Simulation summary

According to DFT (PBEsol), Li2PbGeSe2S2 (#42) has a ΔEf of -0.78 eV atom⁻¹.
At the optB86b-vdW level, AgInSn (#10) (remark: doubtful: it includes the strain energy of another functional's geometry) shows a ΔEf of 0.01 eV atom⁻¹.
According to DFT (r2SCAN), GaAl2BSb4 (#38) has a ΔEf of 0.02 eV atom⁻¹.
According to hybrid DFT (HSE06), LaPdSi (#187) has a ΔEf of -1.04 eV atom⁻¹.
At the DFT (LDA) level, Pd2CuIn (#139) (remark: doubtful: it includes the strain energy of another functional's geometry) shows a ΔEf of -0.41 eV atom⁻¹.
At the DFT (r2SCAN) level, Ag3VTe4 (#215) shows a ΔEf of -0.21 eV atom⁻¹.
At the TM level, Mg2AgAu4 (#139) shows a ΔEf of -0.23 eV atom⁻¹.
According to DFT (r2SCAN), Ti2NiH2 (#139) has a ΔEf of -0.43 eV atom⁻¹.